initially clean TiN(100) with 8.4/nm² of its N exchanged for O, recoil ejection of TiO from the surface, one trajectory at a recoil energy of 10.32 eV, collective outward-normal kick to TiO including bridging ligands, 2 Ti-N, 2 Ti-O and 4 O-Ti surface bonds, Ti 0.36 Å below the highest atom, 0.71 nm² cell, 0 K by r2SCAN molecular dynamics => perpendicular kinetic energy E⊥ of TiO at 9.54 fs 9.10 eV, perpendicular kinetic energy E⊥ of TiO at 20.12 fs 7.31 eV, perpendicular kinetic energy E⊥ of TiO at 31.69 fs 5.38 eV, perpendicular kinetic energy E⊥ of TiO at 44.69 fs 3.72 eV, perpendicular kinetic energy E⊥ of TiO at 62.43 fs 2.42 eV, perpendicular kinetic energy E⊥ of TiO at 82.05 fs 1.35 eV